Computed values

r2SCAN shifted to the HSE06 gap gives F<sub>2</sub>IRb in R-3m, No. 166 a n(E ⊥ c) at 589 nm of 1.52 and an index of refraction for c-polarized light (589 nm) of 1.76.
r2SCAN+rVV10 shifted to the HSE06 gap predicts that GaK<sub>2</sub>NaSb<sub>2</sub> in Ibam, No. 72 has a refractive index at 589 nm for light polarized along a of 3.41, a n<sub>b</sub>(589 nm) of 3.26 and an index of refraction for c-polarized light (589 nm) of 3.78.
r2SCAN shifted to the HSE06 gap gives Na2HgO2 in I4/mmm a n(E ⊥ c) at 589 nm of 1.85 and an index of refraction for c-polarized light (589 nm) of 2.31.
r2SCAN+U shifted to the HSE06 gap gives TlSn2MoF8 in P-1 a 589 nm refractive index for polarization 39° off the c-axis of 1.88, a refractive index at 589 nm in a direction 28° from the a axis of 1.90 and a 589 nm refractive index for polarization 52° off the c-axis of 2.07.
r2SCAN shifted to the HSE06 gap gives Bi<sub>2</sub>O<sub>4</sub>Zn in C2/m, No. 12 an index of refraction at 589 nm approximately perpendicular to the bc-plane of 2.29, a 589 nm refractive index for polarization 7° off the c-axis of 2.37 and a n<sub>b</sub>(589 nm) of 2.42.
r2SCAN+rVV10 shifted to the HSE06 gap predicts that B<sub>2</sub>Cs<sub>2</sub>O<sub>6</sub>Zr in R-3m, No. 166 has a n(E ⊥ c) at 589 nm of 1.82 and an index of refraction for c-polarized light (589 nm) of 1.73.
r2SCAN shifted to the HSE06 gap gives Ag<sub>2</sub>O<sub>10</sub>P<sub>2</sub>U in C2/m, No. 12 an index of refraction at 589 nm approximately perpendicular to the bc-plane of 1.96, a n<sub>b</sub>(589 nm) of 2.80 and a 589 nm refractive index for polarization 3° off the c-axis of 2.96.
r2SCAN+U+rVV10 shifted to the HSE06 gap gives Cl<sub>3</sub>FrNi in P6<sub>3</sub>/mmc, No. 194 a n(E ⊥ c) at 589 nm of 1.81 and an index of refraction for c-polarized light (589 nm) of 1.84.